Simulation summary

chalcopyrite CuGaTe2 [I-42d] was studied in r2SCAN+rVV10, where its formation energy equals -0.32 eV per atom. Measurements on CuGaTe2 (I-42d) find a formation enthalpy of -168.2 kJ/mol.